Calculated properties

Os/ZnS (001) interface
functional: r2SCAN
interface energy: 2.45 J/m²

W₂B/GaAs (110) interface
functional: r2SCAN
interface energy: 2.10 J/m²

ErSb/AlN (0001) interface
functional: r2SCAN
interface energy: 1.56 J/m²

ZrN/InAlAs₂ (001) interface
functional: r2SCAN
interface energy: 1.54 J/m²

Nb₃Rh/GaAs (110) interface
functional: r2SCAN
interface energy: 0.69 J/m²

ScIr/6H-SiC (0001̄) interface
functional: r2SCAN
interface energy: 1.70 J/m²

LuSi/Si (110) interface, with As segregation
functional: r2SCAN
interface energy: 0.75 J/m²

CrSi on c-BN(110)
functional: r2SCAN
interface energy: 4.01 J/m²